Computed values

Crystal, Symmetry, System, Method, Calculated E_gap [eV]
CaCs₂ClI₃(010) surface, Immm, thickness t = 15.1 Å, HSE06, 4.66
Cd₄Ge₄As₃P₅, Cm, -, PBEsol, 0.00
Sn₂PdMg₂, -, "(101)-cut slab, thickness ≈ 9 Å, indices referred to the ordered cell", HSE06, 0.00
Zr₂BN(100) surface, Cmcm, thickness t = 8.3 Å, HISS, 0.00
RuAs₃, P1̄, -, HSE06, 1.46
BiYS, P4/nmm, -, LDA, 0.00
NbTi₂Ge₂(100) surface, P4/mbm, thickness t = 6.8 Å, HSE06, 0.00
CuTi₂H₂, I4/mmm, -, HSE06, 0.00
NaFrH₂(100) surface, P4/nmm, thickness t = 18.0 Å, HSE06, 3.32
Co2PdNi, I-4m2, "(100) surface, 7.3 Å film", PBEsol, 0.00
Pt4Pd3, Immm, "(100) surface, 5.5 Å film", HSE06, 0.00
AlRu₂Si(110) surface, P4/mmm, thickness t = 6.2 Å, MS-B86bl, 0.00